DFT results

isolated Cu adatom on Cu(100) with in-surface Ag at a concentration of 1/4 ML
functional: r²SCAN+rVV10
remark: the added element's arrangement is assumed
nearest Cu neighbor distance in the transition-state geometry of the most favorable hop: 2.23 angstrom
height above the topmost atom of the clean surface at the saddle point of the lowest-barrier hop: 1.63 angstrom
Bader charge at the transition state of the lowest-barrier hop: 0.02 e
adatom local spin magnetic moment, magnitude, by Hirshfeld analysis at the saddle of the minimum-barrier hop: 0.00 μ_B